Within PET-OMAD-S (machine-learned potential), ordered MgBeS0.5Se1.5 (space group P3m1, No. 156) is found to have a volume of 20.5 Å³ per atom. Ta2CuAl3 (space group R-3m, No. 166) was studied in r2SCAN+SOC, where its volume equals 14.8 Å³ per atom. Ti2NiB2 (space group P4/mbm) was studied in optB86b-vdW, where its volume equals 10.3 Å³ per atom. ordered In0.6Al0.4P0.6Sb0.4 (space group Imm2, No. 44) was studied in HSE06 hybrid DFT, where its volume equals 26.6 Å³ per atom.